intermetallic SrAu₃Al₄ (space group P4/mmm) | ab initio molecular dynamics (r2SCAN, at a learned potential's melting point) (remark: with its light atoms made heavier) | mean diffusion coefficient of the melt's atoms at the calculated melting point, by ab initio dynamics: 1.3 10⁻⁵ cm²/s